First-principles data

Crystal  Space group  System  Method  Remark  Result
isolated slab with 6 metal-atom layers built from bulk ferroelectric Pca21 HfO₂ in the (011) orientation  -  c as the polar axis, uptake of 3 H₂O per surface plus transfer of 1 H⁺ from the positive to the negative surface, cell area 37 Å²  r2SCAN+rVV10  not checked against measurements; some molecules are loosely bound and turn easily; sensitive to the arrangement of H  E_vac at the face with positive polarisation charge referenced to E_vac at the face with negative polarisation charge -0.21 eV; Δ(E_vac − E_VBM) relative to the bare film (bulk VBM, mean of the two faces) -0.08 eV
zinc-blende GeSi  F-43m, #216  (P_{Si}–P_{Ge}) defect complex, ordered alloy, ground-state structure in each charge state  HSE06  not checked against measurements  change in defect formation energy at -1.5% volumetric strain under hydrostatic deformation, charge state 0 -15 meV; change in defect formation energy at +1.5% volumetric strain under hydrostatic deformation, charge state 0 12 meV; formation energy shift for q = 0 under -2% in-plane biaxial strain on (001), energetically preferred orientation -71 meV; formation energy shift for q = 0 under +2% in-plane biaxial strain on (001), energetically preferred orientation -16 meV; formation energy at -1% strain under [110] uniaxial stress relative to the unstrained crystal, charge state 0, energetically most favourable orientation -73 meV; formation energy at +1% strain under [110] uniaxial stress relative to the unstrained crystal, charge state 0, energetically most favourable orientation -69 meV